DFT results

According to r²SCAN-D4//ωB97X-D3(BJ), the gas-phase dissociative ionization e⁻ + SnCpCl3 → SnCl3 + Cp⁺ + 2 e⁻ (remark: not checked against measurements) has a 0 K thermochemical limit for the reaction of 10.18 eV.
According to RPBE-D3//r²SCAN+rVV10, AlMe2(OiPr) adsorbed on amorphous Si3N4 with 4.3 NH2 and 4.3 NH per nm² (coverage 0.86 per nm², intact) (remark: not checked against measurements; one small patch, and a learned potential made the glass; counts from the monomer, though the vapour can be largely dimers; the surface is metastable, as it has a lower form) has an adsorption energy (negative if bound) of -1.81 eV.
At the transition-state theory on r²SCAN+rVV10 level, butanethiol adsorbed on bare Ta(110) (1.23 nm² cell, gas at 10 Pa) shows a log10(θ) at adsorption-desorption equilibrium for the intact molecule, 250 °C, reactions ignored of 0.0.
At the HSE06-D3(BJ)//r²SCAN+rVV10 level, the reaction MoOF4 → MoOF3* + F* at a full inhibitor layer of aniline (bound by aniline + OH* → C6H6N* + H2O; 4.5 per nm²) on amorphous Al2O3 with 7.2×10¹⁴ OH/cm² (slab cell with a surface area of 1.11 nm²) (remark: not checked against measurements; in the adsorbed product the ligand only bridges to the surface; one patch of a glass that a learned potential made; the slab has a lower form) shows a reaction energy with the products still adsorbed, referenced to the separated reactants of 0.01 eV.